[rev-vdW-DF2] Ir(C2H4)(CO)3 adsorbed on Ir(111) (remark: a ligand is bound by another atom than usual; some starts fell apart, so it may be short-lived): d_min(Ir_ads-Ir_surf) = 2.62 angstrom, d(C_ads–Ir_surf), shortest = 1.99 angstrom, longest Ir–C bond in the adsorbed species = 2.18 angstrom, d_C–C of the adsorbed species = 1.42 angstrom, longest C–O bond in the adsorbed species = 1.25 angstrom, d_Ir–O of the adsorbed species = 2.26 angstrom